Simulation summary

formula, space group, system, theory, result
RbCeON, R3m, temperature: 300, Boltzmann equation in PET-OMat (on a structure that the potential relaxed and DFT didn't), free path beyond which half of the heat is carried at 300 K by the Boltzmann equation in a learned potential 10.4 nm
ferroelectric orthorhombic zirconium(IV) oxide, -, temperature: 300, Boltzmann equation in PET-OMAD (on a structure that the potential relaxed and DFT didn't), free path beyond which half of the heat is carried at 300 K by the Boltzmann equation in a learned potential 25.3 nm
MgZn2P2, "P-3m1, No. 164", "temperature: 300, grain: 50", Boltzmann equation in PET-MAD (on a structure that the potential relaxed and DFT didn't), free path beyond which half of the heat is carried at 300 K by the Boltzmann equation in a learned potential 15.2 nm; mean lattice thermal conductivity in grains of 50 nm at 300 K by the Boltzmann equation in a learned potential 2.1 W/(m K)
SrGeS2, "P21/m, No. 11", temperature: 300, Boltzmann equation in PET-MAD (on a structure that the potential relaxed and DFT didn't), free path beyond which half of the heat is carried at 300 K by the Boltzmann equation in a learned potential 26.8 nm
1T-hafnium(IV) sulfide, "P-3m1, No. 164", temperature: 300, Boltzmann equation in PET-MAD (on a structure that the potential relaxed and DFT didn't), free path beyond which half of the heat is carried at 300 K by the Boltzmann equation in a learned potential 78.4 nm
SrIn2P2, "P63/mmc, No. 194", temperature: 300, Boltzmann equation in PET-OMAD (on a structure that the potential relaxed and DFT didn't), free path beyond which half of the heat is carried at 300 K by the Boltzmann equation in a learned potential 43.0 nm
FeSbS, "P21/c, No. 14", "temperature: 300, grain: 50", Boltzmann equation in PET-MAD (on a structure that the potential relaxed and DFT didn't), free path beyond which half of the heat is carried at 300 K by the Boltzmann equation in a learned potential 105.2 nm; mean lattice thermal conductivity in grains of 50 nm at 300 K by the Boltzmann equation in a learned potential 6.3 W/(m K)
Bi2TeS2, "R-3m, No. 166", temperature: 300, Boltzmann equation in PET-MAD (on a structure that the potential relaxed and DFT didn't), free path beyond which half of the heat is carried at 300 K by the Boltzmann equation in a learned potential 14.8 nm
SrZn2P2, "P-3m1, No. 164", "temperature: 300, grain: 50", Boltzmann equation in PET-MAD (on a structure that the potential relaxed and DFT didn't), free path beyond which half of the heat is carried at 300 K by the Boltzmann equation in a learned potential 50.3 nm; mean lattice thermal conductivity in grains of 50 nm at 300 K by the Boltzmann equation in a learned potential 4.6 W/(m K)
Ba2HgO3, R-3m, temperature: 300, Boltzmann equation in PET-MAD (on a structure that the potential relaxed and DFT didn't), free path beyond which half of the heat is carried at 300 K by the Boltzmann equation in a learned potential 13.5 nm
NaZnOF, "P3m1, No. 156", temperature: 300, Boltzmann equation in PET-MAD (on a structure that the potential relaxed and DFT didn't), free path beyond which half of the heat is carried at 300 K by the Boltzmann equation in a learned potential 16.0 nm
chalcopyrite cadmium silicon diarsenide, -, "temperature: 300, grain: 50", Boltzmann equation in PET-MAD (on a structure that the potential relaxed and DFT didn't), free path beyond which half of the heat is carried at 300 K by the Boltzmann equation in a learned potential 237.5 nm; mean lattice thermal conductivity in grains of 50 nm at 300 K by the Boltzmann equation in a learned potential 2.6 W/(m K)
K2ZnO2, "I4/mmm, No. 139", temperature: 300, Boltzmann equation in PET-MAD (on a structure that the potential relaxed and DFT didn't), free path beyond which half of the heat is carried at 300 K by the Boltzmann equation in a learned potential 6.9 nm
NaCaSb, "Pnma, No. 62", temperature: 300, Boltzmann equation in PET-MAD (on a structure that the potential relaxed and DFT didn't), free path beyond which half of the heat is carried at 300 K by the Boltzmann equation in a learned potential 15.6 nm
ScNiBi, "F-43m, No. 216", temperature: 300, Boltzmann equation in PET-OMat (on a structure that the potential relaxed and DFT didn't), free path beyond which half of the heat is carried at 300 K by the Boltzmann equation in a learned potential 60.4 nm
NaReN2, "P63/mmc, No. 194", temperature: 300, Boltzmann equation in PET-MAD (on a structure that the potential relaxed and DFT didn't), free path beyond which half of the heat is carried at 300 K by the Boltzmann equation in a learned potential 111.5 nm
sodium indate (NaInO2), "R-3m, No. 166", temperature: 300, Boltzmann equation in PET-MAD (on a structure that the potential relaxed and DFT didn't), free path beyond which half of the heat is carried at 300 K by the Boltzmann equation in a learned potential 27.9 nm
ScGaO3, C2/m, temperature: 300, Boltzmann equation in PET-MAD (on a structure that the potential relaxed and DFT didn't), free path beyond which half of the heat is carried at 300 K by the Boltzmann equation in a learned potential 51.5 nm